compound  space group  functional  result
Ba$_4$GeBi  No. 15  r²SCAN  distance between the nearest barium and germanium atoms 3.39 angstrom; distance between the nearest barium and bismuth atoms 3.65 angstrom
AgGaSnSe$_4$  No. 82  r²SCAN+rVV10  distance between the nearest gallium and selenium atoms 2.42 angstrom; distance between the nearest tin and selenium atoms 2.55 angstrom; distance between the nearest silver and selenium atoms 2.63 angstrom
YScNb$_2$Ge$_2$  No. 99  r²SCAN  distance between the nearest niobium and germanium atoms 2.77 angstrom; distance between the nearest scandium and germanium atoms 2.89 angstrom; distance between the nearest yttrium and germanium atoms 2.93 angstrom